Computed values

With BEEF-vdW, we obtain for the (001) surface plane of intermetallic CoPd2Ni5 [Immm] (22.5-Å-thick slab) a net magnetization of 0.70 μB/atom.
Calculations on the (100) surface plane of SScSe [P-1] (11.2-Å-thick slab) with HSE12 yield a conduction band minimum below the vacuum level of 3.33 eV.
Calculations on intermetallic RhNi2Pt2 [C2/m] with r²SCAN (remark: doubtful: the average over energy may be far from the value at the Fermi level itself, and can even change the other way) yield a DOS within ~0.4 eV of E_F of 1.089 states/eV per atom.
Calculations on the (100) surface plane of silver thallium iodide AgTlI2 [I4/mcm] (12.3-Å-thick slab) with GGA-PBEsol yield a conduction band minimum below the vacuum level of 4.53 eV.
With r²SCAN, we obtain for ordered Pb5MgTe1.5Se3S1.5 [I4/mmm] a heat of formation of -0.69 eV atom⁻¹.
Calculations on the (100) surface plane of titanium sulfide TiS [I4_1md] (11.2-Å-thick slab) with HSE yield a computed E_g^dir of 0.353 eV.
With r²SCAN+rVV10, we obtain for CaYSeS [R3m] a heat of formation of -2.31 eV atom⁻¹.
With Stillinger-Weber (force field), we obtain for ordered Cd0.4Zn0.6S0.8Se0.2 [I-4m2] an elastic stiffness c44 of 39.28 GPa, a Hill-averaged Poisson ratio of 0.291, a polycrystalline longitudinal sound velocity of 5.128 km/s, a shear sound speed (polycrystalline) of 2.786 km/s and a θ_D from elastic constants of 328.3 K.